Imidazole adsorbed on bare Ru(0001) (1.01 nm² cell, gas at 10 Pa) was studied in transition-state theory on optB88-vdW//r²SCAN+rVV10 (remark: not checked against measurements), where its log10 of the equilibrium fractional coverage by the intact molecule, ignoring reactions (250 °C) equals -0.1. The reaction Ru(EtCp)2 → C14H17Ru* + H* (by C-H scission; Ru(EtCp)2 = bis(ethylcyclopentadienyl)ruthenium) on Cu (100), bare (supercell area 1.01 nm², p_gas = 10 Pa) was studied in transition-state theory on r²SCAN+rVV10 (remark: this method missed its lab check on sticking probabilities; crowded by its periodic images), where its Arrhenius activation energy of the reaction from the adsorbed state (250 °C) equals 0.91 eV, its log10 of the prefactor of the reaction from the adsorbed state in s⁻¹ (250 °C) equals 12.5 and its log10 of the rate constant of the reaction from the adsorbed state in s⁻¹ (250 °C) equals 3.8. The reaction Ru(cymene)(chd) → Ru(chd)* + cymene* (Ru(cymene)(chd) = (1,3-cyclohexadiene)(p-cymene)ruthenium) at a full inhibitor layer of acetylacetone (enol) (bound by Hacac → C5H7O2* + ½ H2; 3.4 per nm²), less one molecule per cell, on TiN(100) (clean surface) (surface cell area 1.78 nm²) was studied in r²SCAN+rVV10 (remark: not checked against measurements; from a constrained structure, not a true saddle; its electronic state is in doubt), where its activation barrier (from the adsorbed state) equals 5.07 eV. Within transition-state theory on r²SCAN+rVV10, the reaction Mo(NtBu)2(NMe2)* + H2 → MoH(NtBu)2* + HNMe2 on amorphous WO3 with 4.1 OH per nm² (a model of tungsten's native oxide), carrying the product of O-H* + Mo(NtBu)2(NMe2)2 → O-Mo(NtBu)2(NMe2)* + HNMe2 (1.46 nm² cell, gas at 10 Pa) (remark: not checked against measurements; one patch of a glass that a learned potential made; the precursor's own reaction is doubtful) is found to have a log10 of the net rate per site in s⁻¹, ignoring competing reactions (150 °C) of -13.0, a log10 of the net rate per site in s⁻¹, ignoring competing reactions (250 °C) of -10.0, a log10 of the net rate per site in s⁻¹, ignoring competing reactions (350 °C) of -7.9 and a log10 of the net rate per site in s⁻¹, ignoring competing reactions (450 °C) of -6.4. The reaction O-H* + Ir(MeCp)(chd) → O-Ir(MeCp)(chd·H)* (Ir(MeCp)(chd) = (1,3-cyclohexadiene)(methylcyclopentadienyl)iridium) on methylated amorphous SiO2 with 2.8 × 10¹⁴ Si-CH3/cm² and 1.4 × 10¹⁴ OH/cm² (SiOCH model) (supercell area 1.45 nm², p_gas = 10 Pa) was studied in transition-state theory on HSE06-D3(BJ)//r²SCAN+rVV10 (remark: r2SCAN+rVV10 missed its lab check on sticking probabilities; one patch of a glass that a learned potential made; the slab may have a lower form), where its Arrhenius activation energy of the reaction from the adsorbed state (250 °C) equals 1.50 eV, its log10 of the rate constant of the reaction from the adsorbed state in s⁻¹ (250 °C) equals -3.0, its log10 of the reverse rate constant in s⁻¹ (250 °C) equals 2.3 and its log10 of the forward rate per site in s⁻¹, ignoring the reverse reaction (250 °C) equals -9.1. Within optB88-vdW//r²SCAN+rVV10, the reaction MoCl5 → MoCl5* (in which the surface's O-H bond parts) on GaN(0001), with OH on three in four of the top Ga atoms and H2O on the rest (1.05 nm² cell) (remark: not checked against measurements; the polar slab has an unscreened field; the slab has a lower form) is found to have a reaction energy (from the separated reactants to the adsorbed products) of -1.35 eV. The reaction Hf(NMe2)4 → HfC8H24N4(H)* (in which the surface's O-H bond parts, with what it took from the surface in brackets; Hf(NMe2)4 = tetrakis(dimethylamido)hafnium) at a full inhibitor layer of (dimethylamino)dimethyl(3,3,3-trifluoropropyl)silane (bound by SiMe2(C2H4CF3)(NMe2) + H* → SiC5H10F3* + C2H7N; 1.7 per nm²) on amorphous HfO2 with 6.7 OH/nm² (surface cell area 1.19 nm²) was studied in r²SCAN+rVV10 (remark: one patch of a glass that a learned potential made), where its reacting N-H distance at the transition state equals 1.28 Å and its reacting O-H distance at the transition state equals 1.27 Å. Within r²SCAN+rVV10, the reaction [C2H3O2]* + WF6 → F* + [C2H3O2]WF5* at a full inhibitor layer of acetic acid (bound by AcOH → C2H3O2* + ½ H2; 7.4 per nm²), less one molecule per cell, on W (110), bare (surface cell area 1.48 nm²) (remark: an unconfirmed saddle) is found to have a reacting W-O distance at the transition state (shorter of two) of 2.03 Å, a reacting W-O distance at the transition state (longer of two) of 4.24 Å, a reacting W-F distance at the transition state (shorter of two) of 2.03 Å and a reacting W-F distance at the transition state (longer of two) of 2.49 Å. H2 adsorbed on a full inhibitor layer of butylphosphonic acid (bound by BuPO3H2 + H* → PC4H10O3* + H2; 5.1 per nm²) on Si(100)-(2×1), with one H on each dimer atom (1.18 nm² cell) was studied in transition-state theory on optB88-vdW//r²SCAN+rVV10 (remark: r2SCAN+rVV10 missed its lab check on layers' densities and losses), where its log10 of the rate constant of molecular desorption in s⁻¹ (150 °C) equals 12.0, its log10 of the rate constant of molecular desorption in s⁻¹ (250 °C) equals 12.0, its log10 of the rate constant of molecular desorption in s⁻¹ (350 °C) equals 12.0 and its log10 of the rate constant of molecular desorption in s⁻¹ (450 °C) equals 12.0. Within r²SCAN+rVV10, the reaction O-[C3H9Si]* + Hf(NMe2)4 → O-Hf(NMe2)3* + [C3H9Si]NMe2 (Hf(NMe2)4 = tetrakis(dimethylamido)hafnium) at a full inhibitor layer of (dimethylamino)trimethylsilane (bound by SiMe3(NMe2) + H* → SiC3H9* + C2H7N; 2.5 per nm²) on amorphous Si2N2O (1.7 NH2/nm², 3.4 OH/nm², 3.4 NH/nm²) (surface cell area 1.18 nm²) (remark: not checked against measurements; an unconfirmed saddle; its edge-sharing tetrahedra may be unusually reactive; one patch of a glass that a learned potential made; the slab has a lower form) is found to have a transition-state energy (relative to the separated reactants) of 1.85 eV and an activation barrier (from the adsorbed state) of 2.54 eV. The reaction O-H* + Hf(OtBu)4 → O-Hf(OtBu)3* + tBuOH (Hf(OtBu)4 = tetrakis(tert-butoxo)hafnium) on amorphous InGaZnO4 with 6.9 OH/nm² (supercell area 2.33 nm², p_gas = 10 Pa) was studied in transition-state theory on optB88-vdW//r²SCAN+rVV10 (remark: r2SCAN+rVV10 missed its lab check on sticking probabilities; includes a rearrangement of the surface; one patch of a glass that a learned potential made; the adsorbed molecule has a nearly broken bond; the slab has a lower form), where its Arrhenius activation energy of the reaction from the adsorbed state (250 °C) equals 0.10 eV and its log10 of the rate constant of the reaction from the adsorbed state in s⁻¹ (250 °C) equals 10.8. The reaction Mo(C6H6)2 → C12H11Mo* + H* (by C-H scission) on wurtzite CoO(0001) with 5.7 bridging OH per nm² (a model of native cobalt oxide) (surface cell area 1.40 nm²) was studied in rev-vdW-DF2//r²SCAN+rVV10 (remark: r2SCAN+rVV10 missed its lab check on barriers; a lower path may exist; a structure isn't fully relaxed; this method nearly closes the oxide's gap), where its transition-state energy (relative to the separated reactants) equals 0.91 eV. The reaction Si-H* + Hf(NMe2)4 → Si-NMe2* + HfH(NMe2)3 (Hf(NMe2)4 = tetrakis(dimethylamido)hafnium) on H/Si0.5Ge0.5(100)-(2×1) (two H per dimer, one on each atom) (surface cell area 1.22 nm²) was studied in ωB97M-V//r²SCAN+rVV10 (remark: not checked against measurements; one random arrangement of the alloy), where its reaction energy (from the separated reactants to the adsorbed products) equals -0.25 eV and its desorption energy of the gaseous product equals 0.53 eV. Within transition-state theory on r²SCAN+rVV10, the reaction Mo(CO)6 → Mo(CO)5* + CO on (0001) facet of wurtzite-type ZnO bearing 5.6 bridging hydroxyl (OH) groups per square nanometer (supercell area 1.08 nm², p_gas = 10 Pa) (remark: this method missed its lab check on sticking probabilities; the polar slab has an unscreened field) is found to have a log10 of the net rate per site in s⁻¹, ignoring competing reactions (150 °C) of -4.6, a log10 of the net rate per site in s⁻¹, ignoring competing reactions (250 °C) of -3.7, a log10 of the net rate per site in s⁻¹, ignoring competing reactions (350 °C) of -3.1 and a log10 of the net rate per site in s⁻¹, ignoring competing reactions (450 °C) of -2.6. Tetrakis(dimethylamido)hafnium adsorbed on β-phase Si3N4 (0001) facet with areal densities [Cl] = 6.0 nm⁻² and [NH] = 6.0 nm⁻² (surface cell area 1.50 nm²) was studied in transition-state theory on optB88-vdW//r²SCAN+rVV10 (remark: not checked against measurements), where its log10 of the rate constant of molecular desorption in s⁻¹ (150 °C) equals 11.0 and its log10 of the rate constant of molecular desorption in s⁻¹ (250 °C) equals 12.6. Within transition-state theory on rev-vdW-DF2//r²SCAN+rVV10, the reaction Ge-H* + MoO2Cl2 → Ge-Cl* + MoHO2Cl on H/Ge(100)-(2×1) at one H per dimer atom (supercell area 1.28 nm², p_gas = 10 Pa) (remark: this method missed its lab check on sticking probabilities) is found to have a Arrhenius activation energy of the reaction from the adsorbed state (250 °C) of 0.74 eV, a log10 of the rate constant of the reaction from the adsorbed state in s⁻¹ (250 °C) of 5.0, a log10 of the reverse rate constant in s⁻¹ (250 °C) of 10.7 and a log10 of the reaction probability per collision (250 °C) of -8.8. Within optB88-vdW//r²SCAN+rVV10, MoCl5 adsorbed on a full inhibitor layer of 1,3-diisopropylimidazol-2-ylidene (bound by IiPr → C9H15N2* + ½ H2; 2.0 per nm²) on Mo (110), bare (surface cell area 1.54 nm²) (remark: not checked against measurements; the adsorbed precursor is ionized, so this holds only at about one per cell; the reference layer relaxed to a lower form) is found to have a molecular adsorption energy (negative if bound) of -2.43 eV. HfCl4 adsorbed on a full inhibitor layer of (dimethylamino)trimethylsilane (bound by SiMe3(NMe2) → SiC5H14N* + ½ H2; 1.9 per nm²), less one molecule per cell, on bare Ir(111) (1.59 nm² cell) was studied in r²SCAN+rVV10, where its shortest distance from the molecule's Cl to the surface's Ir equals 2.46 Å, its shortest distance from the molecule's Hf to the surface's Ir equals 2.68 Å, its height of the precursor's Hf above the undisturbed layer's top heavy atom equals -2.5 Å and its net Bader charge of the adsorbed molecule equals -0.18 e. The reaction O-H* + HfCp(OMe)3 → O-Hf(OMe)3* + CpH (HfCp(OMe)3 = (cyclopentadienyl)trimethoxohafnium) on amorphous-like RuO2 layer on Ru(0001) with 3.8 surface OH per nm² (modelling Ru's native oxide) (surface cell area 1.57 nm²) was studied in r²SCAN+rVV10 (remark: this method missed its lab check on barriers; one patch of a glass that a learned potential made), where its transition-state energy (relative to the separated reactants) equals -1.09 eV. Within transition-state theory on optB88-vdW//r²SCAN+rVV10, pentakis(dimethylamido)tantalum adsorbed on a full inhibitor layer of bis(dimethylamino)dimethylsilane (bound by SiMe2(NMe2)2 → SiC4H12N* + C2H6N*; 1.3 per nm²) on bare cubic TaN(100), distorted (supercell area 1.54 nm², p_gas = 10 Pa) (remark: not checked against measurements; its electronic state is in doubt; the ideal slab's distortion is peculiar to this cell; with estimated vibrations) is found to have a log10 of the equilibrium fractional coverage by the intact molecule, ignoring reactions (250 °C) of -6.1. Within transition-state theory on rev-vdW-DF2//r²SCAN+rVV10, the reaction Ru(tmm)(CO)3 → Ru(tmm)(CO)2* + CO (Ru(tmm)(CO)3 = tricarbonyl(trimethylenemethane)ruthenium) at a full inhibitor layer of (dimethylamino)trimethylsilane (bound by SiMe3(NMe2) + H* → SiC3H9* + C2H7N; 2.3 per nm²) on hydroxylated rutile SnO2(110), with 4.7 terminal OH and 4.7 bridging OH per nm² (supercell area 1.29 nm², p_gas = 10 Pa) (remark: not checked against measurements; from a constrained structure, not a true saddle; sensitive to the slab's thickness; with estimated vibrations) is found to have a log10 of the rate constant of the reaction from the adsorbed state in s⁻¹ (250 °C) of -28.9. MoCl5 adsorbed on a full inhibitor layer of butanal (bound by butanal → C4H7O* + ½ H2; 6.1 per nm²) on Co (0001), bare (surface cell area 1.47 nm²) was studied in r²SCAN+rVV10 (remark: the adsorbed precursor is ionized, so this holds only at about one per cell), where its shortest distance from the molecule's Mo to an inhibitor's H equals 2.81 Å, its height of the precursor's Mo above the undisturbed layer's top heavy atom equals 3.0 Å and its net Bader charge of the adsorbed molecule equals -0.57 e.